[a mean-field microkinetic model on r2SCAN+rVV10//rev-vdW-DF2 (worse than guessing on published processes)] MoCp2H2/H₂ thermal ALD process for Mo on Mo(110), doses: 10 Pa for 2 s then 100 Pa for 10 s, with 5 s purges (remark: this model missed its lab check; the model has no sink for the precursor's carbon, so any that stays limits growth; no growth of Mo, with solid MoC favoured; that may be false, as this functional puts deposition too far uphill): net growth per cycle (GPC) of Mo at 200 °C = 0.00 atoms/nm², net growth per cycle (GPC) of Mo at 300 °C = 0.0067 atoms/nm², net growth per cycle (GPC) of Mo at 400 °C = 0.020 atoms/nm²